Computed values

Crystal  Case  Method  Remark  Vertical level above valence band of monoclinic HfO2 (charge -2 to -1) [eV]  Relaxation energy after the vertical transition (charge -2 to -1) [eV]  Mass-weighted displacement ΔQ between the charge states (-1/-2) [amu^½ Å]
an O vacancy near the interface of monoclinic HfO2(001) on amorphous SiO2  0.6 Å into the amorphous SiO2 from interface 1, at a site bonded to 1 Hf + 1 Si  hybrid DFT (HSE06)  one site in one model; one charge is only metastable; this method missed its lab check; includes rebonding  4.86  1.08  12.0